Computed values

compound; space group; case; functional; result
Pd₇Te (111); Fm3̄m; -; r2SCAN; surface energy 1.2 J/m²
Sb₃Te₂S₂ (310); C2/m; -; r2SCAN+rVV10; surface energy 0.2 J/m²
Ca(N₃)₂; Fddd; -; r2SCAN+rVV10; net magnetic moment 0.0 μB per atom
Ta₃SiC₂; P6₃/mmc; -; r2SCAN; "shear modulus 104 GPa; Young's modulus 276 GPa"
SrCoGe₂O₆; C2/c; -; r2SCAN+U; bulk modulus 109 GPa
CrO(PO₄); P4/n; -; r2SCAN+U+rVV10; exfoliation energy 24.69 meV/Å²
Sr2Ni9Sb; Cmmm; (110) surface; r2SCAN; surface energy 1.4 J/m²
V₂Mo₂O₁₁ (101); P2₁/m; -; r2SCAN+U; surface energy 0.1 J/m²
LiAlO₂ (112); I4̄2d; -; r2SCAN; surface energy 1.9 J/m²
olivine-type Mg₂SiS₄ (100); Pnma; -; r2SCAN+rVV10; surface energy 0.6 J/m²
Sr₂Sb; I4/mmm; -; r2SCAN+rVV10; formation energy -1.1 eV per atom
Na₃Sr₃GaAs₄; P6₃mc; -; HSE06; theoretical least direct gap 1.07 eV
Sc4Sb3Te; P63/mmc; -; r2SCAN+rVV10; net magnetic moment 0.0 μB per atom
Ag₈Al₇TaO₁₆; P3̄m1; -; r2SCAN; "shear modulus 49 GPa; Young's modulus 131 GPa"
Nb₃AlC₂; P6₃/mmc; compare: elements; LDA; "volume in LDA 12.97 Å³ per atom; formation energy in LDA -0.629 eV per atom"
Sb2SiTe4; R-3m; -; the study of doping limits (r2SCAN+rVV10, against HSE06's band edges); "n-type doping limit below the conduction-band bottom 0.82 eV; p-type doping limit above the valence-band top 0.56 eV"